In-Ga-Zn oxide (amorphous, 1:3:2 metal atomic ratio), H atom (neighbours Ga at 1.55 Å (which has 3 O); nearest O at 2.48 and 2.49 Å) at an O vacancy holding one H (charge 0; as H on metal; the missing O was bonded to 2 Ga and 1 Zn; nearest metals Zn at 1.4 Å, Ga at 1.9 Å, Ga at 2.3 Å, Zn at 3.1 Å and Zn at 3.7 Å); LAK on r²SCAN geometries (remark: not checked against measurements; a learned potential made the glass; this form is never the stable one in HSE06); ¹H a_iso 1.2 MHz; smallest-magnitude eigenvalue of the ¹H hyperfine matrix 0.3 MHz; A_mid(¹H) (hyperfine principal value of intermediate magnitude) 0.4 MHz; principal ¹H hyperfine coupling constant of greatest magnitude 2.8 MHz
reaction of [TaO(OH)₃(H₂O)₂] with C₄H₆O₅ in water to give [Ta(C₄H₄O₅)(OH)₃(H₂O)] and 2 H₂O, ligand, in any protonation state: L-malate; LC-ωPBE-D3(BJ)/SMD//B3LYP-D4 with no outer waters (remark: not checked against measurements, and ωB97M-V/SMD's mean absolute error on binding constants is 8.1 log units); log_10 K (25 °C) 11.9
the gas-phase dissociative ionization e⁻ + Zr(MeCp)2(OMe) → Zr(MeCp)(OMe)⁺ + MeCp + 2 e⁻; ωB97M-V//ωB97X-D3(BJ) (remark: not checked against measurements); Eth (thermochemical, 0 K) 9.97 eV
OH-covered a-HfO₂ with 6.7 OH nm⁻², reaction O-H* + ZrCp(NMe2)3 → O-Zr(C5H5)(NMe2)2* + HNMe2 (first ligand exchange), 1.19 nm² surface cell; RPBE//r²SCAN+rVV10 (remark: not checked against measurements; one patch of a glass that a learned potential made; other bonds change too); reaction energy after desorption of the gaseous product, relative to the separated reactants -0.64 eV; energy of the adsorbed products relative to the separated reactants, before desorption 0.15 eV; desorption energy of the gas-phase product -0.79 eV